DFT results

When RbSeO₂F (P2₁/m) is calculated with r²SCAN, the effective hole mass along a direction 23° from the a axis is 2.6 m₀, the hole effective mass at 3° from [101] is 5.3 m₀ and the hole effective mass along the b axis is 10 m₀.